Task: estimate the DFT (PBEsol) result for a (001)-oriented surface of rock-salt VC [No. 225] (8.2 Å film).
Answer: density of states within about 0.2 eV of the Fermi level 0.599 states/eV per atom

Task: estimate the rev-vdW-DF2 result for NbWS₄ [No. 8].
Answer: density of states within about 0.2 eV of the Fermi level 0.461 states/eV per atom

Task: estimate the r2SCAN meta-GGA result for a (0001) film of Fe3Sn (about 8 Å thick, with Ga for the outermost Sn).
Answer: density of states within about 0.2 eV of the Fermi level 0.773 states/eV per atom, spin polarisation near the Fermi level -52.63 % and largest spin moment on one atom 2.880 μB

Q: What does DFT (PBEsol) give for a (001)-oriented surface of NaCl-type ScS (12.9 Å film)?
A: The density of states within about 0.2 eV of the Fermi level is 0.511 states/eV per atom.

Task: estimate the PBE+D3(BJ) result for a two-dimensional structure of HfSeTe [No. 156] (2 layers).
Answer: density of states within about 0.2 eV of the Fermi level 0.218 states/eV per atom

Q: What does DFT (PBEsol) give for TiTa₂Ru₃ [No. 123]?
A: The density of states within about 0.2 eV of the Fermi level is 0.889 states/eV per atom, the shear modulus (Hill average) is 90.83 GPa, the Young's modulus (Hill average) is 244.1 GPa, the elastic constant C11 is 401.6 GPa, the elastic constant C12 is 174.6 GPa and the elastic constant C13 is 208.0 GPa.

Q: What does DFT (PBE) give for Ta₂VC₃ [No. 139]?
A: The density of states within about 0.2 eV of the Fermi level is 0.407 states/eV per atom.

Task: estimate the DFT-LDA result for the (110) surface of LiRh2As [Fm-3m] (4.1 Å film).
Answer: density of states within about 0.2 eV of the Fermi level 0.777 states/eV per atom

Q: What does DFT (PBE) give for a (100)-oriented surface of ordered PtGe₀.₅Si₀.₅ [No. 51] (7.3 Å film)?
A: The density of states within about 0.2 eV of the Fermi level is 0.266 states/eV per atom.

Task: estimate the WC result for the (10-10) surface of Ti2HfCN2 [P-3m1] (8.0 Å film).
Answer: density of states within about 0.2 eV of the Fermi level 0.393 states/eV per atom

Experimentally, Fe0.5Co0.5 (alloy) has an ordered moment of 2.9 μB (for Fe, neutron diffraction).
Task: estimate the r2SCAN meta-GGA result for CoFe [Cmme].
Answer: density of states within about 0.2 eV of the Fermi level 0.681 states/eV per atom, mean Fermi velocity 4.007 10⁵ m/s, spin polarisation near the Fermi level -61.48 % and largest spin moment on one atom 2.681 μB

Task: estimate the DFT (PBEsol) result for Ta₂NbC₃ [No. 164].
Answer: density of states within about 0.2 eV of the Fermi level 0.313 states/eV per atom

Task: estimate the DFT (PBE) result for a (11-20)-oriented surface of Ti₂OS₂ [No. 187] (5.0 Å film).
Answer: density of states within about 0.2 eV of the Fermi level 0.368 states/eV per atom

Task: estimate the DFT (PBEsol) result for NbRu2Al [Fm-3m].
Answer: density of states within about 0.2 eV of the Fermi level 0.083 states/eV per atom

Task: estimate the DFT (PBEsol) result for a (100) surface slab of VO₂ (about 9 Å thick).
Answer: density of states within about 0.2 eV of the Fermi level 0.418 states/eV per atom, spin polarisation near the Fermi level 86.94 % and largest spin moment on one atom 1.036 μB

Q: What does LDA (VWN) give for the (010) surface of CrVP2 [Imm2] (9.4 Å film) (remark: doubtful)?
A: The density of states within about 0.2 eV of the Fermi level is 0.835 states/eV per atom.